Computed values

Within SevenNet-0 (machine-learned potential), NiZnInSb (P3m1) is found to have a lowest zone-center optical phonon frequency (negative if imaginary) of 76.34 cm-1.